Computed values

According to PBEsol ΔSCF on r2SCAN+rVV10 geometries, a surface Al atom (bonded to 9 Al, and to N of the adsorbate; 0.1 Å above the adsorbate-free surface's top heavy atom; one of 2 alike) beside the adsorbed product of the step NH3 → NH2* + H* (NH3 dissociates at a bond to H) on bare Al(111) (coverage 0.91 per nm²) (remark: its lab check passed, but had no case like this; the product may have lower forms) has a core-level Al 2p3/2 binding energy (from the Fermi level, calibrated to one measured line) of 73.05 eV and a core-level Al 2p3/2 binding-energy shift (relative to the substrate's own line) of 0.41 eV.

According to r2SCAN ΔSCF on r2SCAN+rVV10 geometries, a surface Al atom (bonded to 3 N, and to C of the adsorbate; 1.8 Å below the adsorbate-free surface's top heavy atom) beside reacted GaMe3 (split into C2H6Ga (on Al and F) and CH3 (on Al)) on AlN(0001) with 3/4 ML of F (1 ML = one per top-layer Al atom) (areal coverage of 1.00 per square nanometer) (remark: its lab check passed, but had no case like this; the slab has an unscreened polarization field; the slab's own field lowers the top's lines by roughly 0.55 eV against the substrate's; its calibration, in a metal, may not carry over; other products may be lower) has a core-level Al 2p3/2 binding energy (from the vacuum level of the adsorbate-free surface, calibrated to one measured line) of 80.51 eV.